Calculated properties

B3LYP-D4/C-PCM gives the fourth transition state in the aqueous cleavage of the Hf-O bond of Hf(OH)3-OHf(OH)3 (a cluster model of HfO2) by HO2⁻ (keeping its O-O bond) (3 further explicit waters, etchant at 1 mol/L, a path on which the metal first binds the new group; at this point: Hf-O breaks) a Hf–O distance to the leaving group of 3.117 angstrom and an imaginary frequency magnitude of 99 cm^-1.